With PET-OMAD-S (machine-learned potential), we obtain for YSc2Al2N5 (space group C2/m) a V/N of 10.7 A^3/atom. With PBE, we obtain for In1 N6 Sc5 (space group No. 12) a V/N of 11.8 A^3/atom.